Computed values

- gaseous SnMe2Cl2⁻, doublet, anion of: dichlorodimethyltin: ωB97X-D3(BJ) zero-point energy 1.990 eV
- gaseous Ir(Me-amd)(CO)2⁺, doublet, cation of: dicarbonyl(N,N'-dimethylacetamidinato)iridium: ωB97X-D3(BJ) zero-point energy 4.049 eV
- gaseous In(OH2)⁺, singlet, cation of: aquaindium: ωB97X-D3(BJ) zero-point energy 0.637 eV
- gaseous SnMe2Cl2, name: dichlorodimethyltin: ωB97X-D3(BJ) zero-point energy 2.051 eV
- gaseous CH⁻, triplet, anion of: methylidyne: ωB97X-D3(BJ) zero-point energy 0.164 eV, harmonic wavenumber 2645 cm-1
- gaseous TaF4(OtBu)⁻, doublet, anion of: (tert-butoxo)tetrafluorotantalum: ωB97X-D3(BJ) zero-point energy 3.638 eV
- gaseous TiF2(NH2), name: amidodifluorotitanium: ωB97X-D3(BJ) zero-point energy 0.788 eV, lowest harmonic wavenumber 127 cm-1, highest harmonic wavenumber 3658 cm-1
- gaseous GeBr3⁺, singlet, cation of: tribromogermyl radical: ωB97X-D3(BJ) zero-point energy 0.088 eV
- gaseous WOCl4(NHMe2)⁻, doublet, anion of: tetrachloro(dimethylamine)oxotungsten: ωB97X-D3(BJ) zero-point energy 2.854 eV
- gaseous BS⁻, singlet, anion of: boron monosulfide: ωB97X-D3(BJ) zero-point energy 0.064 eV, harmonic wavenumber 1034 cm-1
- gaseous MnCp(NH2)⁻, quintet, anion of: amido(cyclopentadienyl)manganese: ωB97X-D3(BJ) zero-point energy 2.867 eV
- gaseous GeH2(py)⁻, doublet, anion of: dihydrido(pyridine)germanium: ωB97X-D3(BJ) zero-point energy 2.750 eV